Simulation summary

- low-density a-InGaZnO$_4$ (ρ = 5.53 g/cm³), O atom (bonded to 1 In, 1 Ga and 1 Zn; 3.53 Å from the defect) at an O vacancy (charge +2; the missing O was bonded to 2 In, 1 Ga and 1 Zn; nearest metals Zn at 2.2 Å, In at 2.5 Å, In at 2.6 Å, Ga at 3.0 Å and Ga at 3.3 Å): r2SCAN (remark: not checked against measurements; a learned potential made the glass; includes a lasting rearrangement of the glass; without the cell's charged background, about 0.2 eV higher per unit of positive charge; with the core hole its sign may differ) initial-state oxygen 1s core-electron binding energy minus its mean value in the film without defects 0.45 eV, initial-state O 1s core-level shift (CLS) from the same atom's binding energy in the pristine structure 0.20 eV